| Formula | Theory | Result |
|---|---|---|
| Cu on Rh(100), at 450 K and 0.05 ML/s | VASP (PBE) | diffusion barrier on the terrace 0.561 eV; log₁₀ of the nucleation density in islands/cm² 11.56; bare seed fraction at 1 ML 9.84 %; fraction exchanged into the seed 0.0 % |
| Au on Pd(100), at 400 K and 0.1 ML/s | VASP (PBE) | diffusion barrier on the terrace 0.601 eV; migration barrier over a descending step 0.497 eV; log₁₀ of the nucleation density in islands/cm² 12.15; bare seed fraction at 1 ML 1.08 %; fraction exchanged into the seed 0.6 % |
| Pd deposited on +2%-strained Pd(100) at 400 K and 0.5 ML/s | GGA-PBE | diffusion barrier on the terrace 0.750 eV; migration barrier over a descending step 0.844 eV |
| Pd on Rh(100), at 450 K and 0.125 ML/s | GGA-PBE | diffusion barrier on the terrace 0.725 eV |
| silver deposited at 0.05 monolayers per second on the (100) surface of palladium held at 260 K and +2% strain | VASP (PBE) | diffusion barrier on the terrace 0.507 eV; migration barrier over a descending step 0.491 eV; log₁₀ of the nucleation density in islands/cm² 12.96; bare seed fraction at 1 ML 18.8 %; fraction exchanged into the seed 0.0 % |